Simulation summary

trigonal CdPb5Se3Te3 (P3m1, trigonal), biaxially strained by -4.5% in the (11-20) plane by PET-MAD-S 1.6 (machine-learned potential) → energy relative to the unstrained structure 27.30 meV atom⁻¹, mean in-plane stress σ∥ (positive = tensile) -3.482 GPa
orthorhombic Ag2Bi3In (Amm2, orthorhombic), biaxially strained by +1% in the (001) plane by PET-OMat-S (machine-learned potential) (remark: doubtful: it relaxed to a cell whose proportions differ from the given one's by over 8%) → energy relative to the unstrained structure 1.812 meV atom⁻¹, mean in-plane stress σ∥ (positive = tensile) 1.002 GPa
monoclinic ordered In0.5Al0.5Te (Cm, monoclinic), uniaxial strain ε = +3% along [100] by r2SCAN → energy relative to the unstrained structure 3.724 meV atom⁻¹, uniaxial stress σ (positive in tension) 1.210 GPa
rhombohedral AsS3Tl3 (R3m, rhombohedral), biaxially strained by +0.8% in the (0001) plane by PBEsol → energy relative to the unstrained structure 0.284 meV atom⁻¹, mean in-plane stress σ∥ (positive = tensile) 0.242 GPa